Compound & System & Functional & Remark & ¹⁷O quadrupole coupling constant (C_Q) [MHz] \\
\hline
amorphous InGaZnO4 of low density (5.53 g/cm³) & O atom (bonded to 1 In, 1 Ga and 1 Zn at 1.82 to 2.05 Å), defect-free, quenched sample 2 & r²SCAN with semicore states & such values missed their lab check; a learned potential made the glass & 4.62 \\